Calculated properties

formula & symmetry & case & theory & atomic volume [Å^3/atom] \\
\hline
CdHgZr2S6 & R32 & biaxial ε∥ = -1.6%, (0001) plane & DFT-PBEsol & 21.8 \\